crystal	system	functional	remark	result
CH3-functionalized silicon (111) with a single Si-CH3 bond at each outermost atom	etch step (*Si)3Si(CH3) + HF(g) + HF(g) → (*Si)2SiF(CH3) + *SiH + HF(g) (HF breaking the Si-Si back bond, with a second HF as the proton's relay), A_cell = 1.15 nm²	RPBE//r2SCAN+rVV10	not checked against measurements; a better way to the gas may need less	desorption energy of the gas-phase product 0.05 eV
hydroxylated monoclinic HfO2(-111), with 2.3 terminal OH and 2.3 bridging OH per nm²	reaction O-H* + Hf(NMe2)4 → O-Hf(NMe2)3* + HNMe2 (first ligand exchange), 1.31 nm² cell	rev-vdW-DF2//r2SCAN+rVV10	not checked against measurements; includes a rearrangement after desorption	E_des of the gaseous product -0.24 eV
α-cristobalite SiO2(101) surface with a coverage of 4.9 F/nm²	etch step (*O)3SiF + HF(g) + H2O(g) → (*O)2SiF2 + *OH + H2O(g) (HF breaking the Si-O back bond, with H2O as the proton's relay), A_cell = 1.63 nm²	HSE06-D3(BJ)//r2SCAN+rVV10 with a CCSD(T) cluster correction	not checked against measurements; a better way to the gas may need less	desorption energy of the gas-phase product 0.54 eV
hydroxylated anatase TiO2 (001) surface, 4.7 terminal OH nm⁻²	etch step *Ti + *OH + HBr(g) → *Ti-Br + H2O(g) (HBr turning OH into H2O), 1.28 nm² slab cell	rev-vdW-DF2//r2SCAN+rVV10	not checked against measurements; a better way to the gas may need less	desorption energy (E_des) of the gas-phase product 1.64 eV